Calculations on a Ga atom (bonded to 4 O at 1.82 to 1.86 Å) in indium gallium oxide (amorphous, 2 In per 1 Ga) (defect-free quenched configuration #6) with r²SCAN with semicore states (remark: such values missed their lab check; a learned potential made the glass; the sign means little, as η is near 1) yield a C_Q (e²qQ/h) of ⁷¹Ga of -5.0 MHz.